compound & space group & system & theory & remark & result \\
\hline
SrNiGe & Pnma & structure optimized with r2SCAN, axes chosen so that c > a > b & r2SCAN + Boltzmann transport with a constant mean free path & this method missed its lab check; so anisotropic that a polycrystal's value can lie far from the mean & ordinary low-field Hall coefficient R$_{H}$ for B ∥ a at 295 K (negative for electrons) -2.57 ×10⁻¹⁰ m³/C; initial slope dρ_H/dB of the ordinary Hall resistivity for B ∥ b at 295 K (negative if electron-like) -3.18 ×10⁻¹⁰ m³/C; ordinary Hall coefficient R$_{0}$ in the low-field limit (T = 295 K, H ∥ c, negative for electrons) -4.97 ×10⁻¹⁰ m³/C; direction-averaged ordinary low-field Hall coefficient R$_{H}$ at 295 K (negative for electrons) -3.57 ×10⁻¹⁰ m³/C \\
amorphous ternary oxide containing indium and gallium in a mole ratio of 1 to 1 & - & O atom (bonded to 1 In and 2 Ga; 3.18 Å from the defect) at interstitial H (charge +1; as a hydroxyl; nearest metals Ga at 2.4 Å, In at 2.7 Å, Ga at 2.8 Å, In at 2.9 Å and In at 3.1 Å) & r2SCAN meta-GGA & not checked against measurements; a learned potential made the glass; includes a lasting rearrangement of the glass; without the cell's charged background, about 0.2 eV higher per unit of positive charge; with the core hole its sign may differ & initial-state O 1s core-level shift (CLS) from the mean O binding energy in the defect-free film 0.25 eV; initial-state chemical shift of the O 1s XPS binding energy from the same atom's defect-free value 0.30 eV \\
gas-phase dissociative electron attachment e⁻ + SnMe3(OSiMe3) → SnMe3 + OSiMe3⁻ & - & - & ωB97M-V//ωB97X-D3(BJ) & not checked against measurements & thermochemical onset at 0 K 1.45 eV \\
unsupported 6-cation-layer (001) slab cleaved from ferroelectric o-HfO$_{2}$ (Pca21) & - & polar direction c, strained -1.5% along both in-plane directions, no surface passivation, sides designated by the polarization of the bulk-truncated slab & r2SCAN+rVV10 & not checked against measurements; the film left that phase as it relaxed, and what it became depends on the search & slab excess energy over the equally strained bulk, divided by the combined area of both faces 1.872 J/m²; energy above the unstrained bulk P21/c phase 564.3 meV per cation; electron potential energy in vacuum outside the positive polar surface minus that outside the negative one 0.00 eV \\
clean Ru(0001) single-crystal surface & - & ordered monolayer of the thiol C11H25NS (R-SH → RS* + ½ H2, R = 11-aminoundecyl), grafting density 5.29 molecules/nm², 1 per simulation cell & BEEF-vdW on rev-vdW-DF2 geometries & not checked against measurements & monolayer formation energy per molecule from the uncoated substrate and the vapor (negative values favorable) -2.63 eV; φ (uncoated substrate) 5.23 eV \\
gas-phase reaction Mo(NMe2)4 → MoH(NMe2)3 + MeN=CH2 & - & - & PBE0-D3(BJ) & not checked against measurements; the saddle lies below the separated products; the products need a change of spin & one-step enthalpic barrier at 298 K 120.5 kJ mol⁻¹; one-step entropy change on activation at 298 K and 1 bar 6 J/(mol K) \\
gas-phase dissociative ionization e⁻ + Mo(C4H6)(CO)3 → Mo(CO)3 + 1,3-C4H6⁺ + 2 e⁻ & - & ligand: butadiene & B2GP-PLYP-D3(BJ)//ωB97X-D3(BJ) & not checked against measurements & thermochemical onset at 0 K 11.26 eV \\
cleavage of the Si–N bond by aqueous HF$_{2}$⁻ in the Si(NH$_{2}$)$_{3}$-NHBH$_{2}$ cluster model of SiBN & - & 3 additional explicit H₂O, etchant at 1 mol L⁻¹, associative reaction path & ωB97M-V/C-PCM//B3LYP-D4 & this method missed its lab check & Gibbs free energy of association of the separated reactants into the reactant complex at 25 °C 44.0 kJ mol⁻¹; G(TS1) − G(separated reactants) for Si–F formation at 25 °C 50.3 kJ mol⁻¹; G(first intermediate, adduct) − G(separated reactants) at 25 °C -6.7 kJ mol⁻¹; Gibbs free energy of the second transition state (H transfer) relative to the separated reactants at 25 °C 79.8 kJ mol⁻¹; free energy of intermediate 2 (an adduct) with respect to the isolated reactants at 25 °C 57.1 kJ mol⁻¹; free energy of the third transition state (Si-N bond breaking with hydrogen transfer) with respect to the isolated reactants at 25 °C 76.2 kJ mol⁻¹ \\
Ti5Si3 & P63/mcm & interstitial Ru & r2SCAN meta-GGA & not checked against measurements & Ru defect formation energy (reference: elemental bulk Ru) 1.08 eV \\
Ta in place of one Al atom in the top plane of the Al-terminated RuAl(100) surface & - & - & RPBE on rescaled rev-vdW-DF2 geometries & the same calculation in rev-vdW-DF2 missed its lab check on pure metals & substitution energy of Ta for Al relative to bulk Ta and bulk Al 0.87 eV; E$_{segr}$ from a like site at 5.8 Å depth to this site (negative if exothermic) 1.36 eV \\
amorphous In-Ga oxide (In:Ga = 3:1) & - & O atom (bonded to 3 In and 1 Ga; 3.01 Å from the defect) at interstitial H (charge +1; as a hydroxyl; nearest metals In at 2.5 Å, In at 2.7 Å, In at 2.7 Å, Ga at 2.8 Å and Ga at 2.9 Å) & r2SCAN meta-GGA & such values missed their lab check; a learned potential made the glass; includes a lasting rearrangement of the glass & C_Q(¹⁷O) 2.72 MHz; asymmetry η$_{Q}$ of the quadrupole coupling tensor 0.68 \\
h-boron nitride & - & substitutional carbon impurity at the nitrogen site (C$_{N}$) & r2SCAN+rVV10 with HSE06 band edges & this method missed its lab check on levels & ZPL (e⁻ capture at q = 0) 2.96 eV; Franck-Condon shift d$_{FC}$ for capture of an electron by a center of charge 0 0.35 eV; mean phonon energy ħω for electron capture at q = 0 163 meV; lower bound on the Huang–Rhys factor S for electron capture in charge state 0 2.1; classical electron capture barrier for charge state 0 4.86 eV; emission FWHM at 300 K for electron capture in charge state 0 0.56 eV \\